Computed values

Calculations on the gas-phase reaction SiCl3(CH2CH2CH3) + cyclo[OSiH2OSiH2] → SiCl2(CH2CH2CH3)(OSiH2OSiH2Cl) (second reactant: a molecular model of a siloxane ring of two Si; surface modeled: silica) with transition-state theory with Eckart tunneling on r2SCAN-D4//ωB97X-D3(BJ) (remark: not checked against measurements) yield a log10 k at 100 °C (high-pressure limit, k in cm³ molecule⁻¹ s⁻¹) of -20.6, a log10 k at 200 °C (high-pressure limit, k in cm³ molecule⁻¹ s⁻¹) of -19.5, a log10 k at 300 °C (high-pressure limit, k in cm³ molecule⁻¹ s⁻¹) of -18.8 and a log10 k at 400 °C (high-pressure limit, k in cm³ molecule⁻¹ s⁻¹) of -18.3. Calculations on the reaction OH* + CF3C2H4SH → C3H4F3S* + H2O on model SiOCH: methylated a-SiO₂, 2.8 Si-CH₃ nm⁻², 1.4 OH nm⁻² (1.45 nm² supercell) with optB88-vdW//r2SCAN+rVV10 (remark: not checked against measurements; one patch of a glass that a learned potential made; the slab may have a lower form) yield a reaction energy with the products still adsorbed, referenced to the separated reactants of -0.08 eV, a reaction energy including product desorption, relative to the separated reactants of 0.32 eV, an E(separated products) − E(separated reactants), with the surface annealed of 0.14 eV and an E_des of the gaseous product of 0.39 eV. Calculations on the reaction OH* + EtSH → SEt* + H2O (surface group's replacement) on hydroxylated monoclinic HfO2(-111), with 2.3 terminal OH and 2.3 bridging OH per nm² (1.31 nm² cell) with r2SCAN+rVV10 yield a Bader charge on the reacting O atom in the transition state of -1.22 e, a Bader charge on the reacting S atom in the transition state of -0.44 e and a Bader charge on the reacting H atom in the transition state of 0.38 e. With r2SCAN+rVV10, we obtain for the reaction TiCl4 → TiCl3* + Cl* at a full inhibitor layer of butanethiol (bound by BuSH → C4H9S* + ½ H2; 5.7 per nm²), less one molecule per cell, on clean Ru(0001) surface (1.57 nm² supercell) (remark: the inhibitors move aside, over an unknown barrier) a Bader charge on the reacting Ti atom in the transition state of 1.78 e and a Bader charge on the reacting Cl atom in the transition state of -0.53 e.